H4CoO2F2 (No. 12) was studied in PBE0-1/3, where its calculated electronic band gap equals 7.3 eV.

Within PBEsol, MgZr2Mo (No. 123) is found to have a calculated electronic band gap of 0.0 eV.

BaTeCl6 (No. 5) was studied in HSE06, where its calculated electronic band gap equals 2.8 eV.

Within r2SCAN, CmPt2 (No. 227) (under 12 GPa) is found to have a calculated electronic band gap of 0.0 eV.

Cs2NaSbBr6 (Fm-3m) was studied in PBEsol, where its calculated electronic band gap equals 2.4 eV.

Within r2SCAN, PbLa3Te4 (No. 65) is found to have a calculated electronic band gap of 0.0 eV.

Within evGW0@r²SCAN, SnClI3 (No. 186) is found to have a calculated electronic band gap of 4.4 eV.

Within TPSSh, CsLi3Ta4Se12 (No. 204) is found to have a calculated electronic band gap of 0.2 eV.